## YPd5S (space group P4/mmm)
BEEF-vdW results
volume: 17.3 Å³ per atom

## B1 caesium fluoride
SCAN results
hole mass (harmonic mean over directions): 1.962 m_e

## gallium(III) antimonide (space group Pa-3), -1.6% biaxial strain in the (111) plane
HSE06 results
density of states within about 0.4 eV of the Fermi level: 0.088 states/eV per atom

## Cu7Ru (space group Fm-3m)
PBEsol+DMFT results
largest lasting moment of a d shell in the paramagnet: 0.282 μB
largest instantaneous moment of a d shell: 1.459 μB
mass enhancement of the quasiparticles: 1.140

## beta-dimolybdenum nitride
LDA (VWN) results
density of states within about 0.2 eV of the Fermi level: 0.711 states/eV per atom

## WMn2AlB4 (space group Pmmm)
PBEsol results
formation energy: -0.41 eV per atom

## C10H14O4Pt (space group P-1), at 3 GPa
r2SCAN+rVV10 results
mean electron effective mass: 1.73 electron masses

## NaCdF3 (space group R3c), +1% uniaxial strain along [11-20]
PBEsol results
onset of strong absorption (10 per μm): 4.820 eV
reflectance at 589 nm: 4.416 %
refractive index at 589 nm: 1.532
extinction coefficient at 589 nm: 0.000
refractive index at 193 nm: 1.612
extinction coefficient at 193 nm: 0.487